Simulation summary

Compound, Symmetry, Case, Theory, Change of the net moment by a vacancy [μB]
InGaAs2, #33, Va_{Ga}^× center, r²SCAN+rVV10, 0.00
ScAl, #166, Va_{Sc}^× center, r²SCAN, 1.21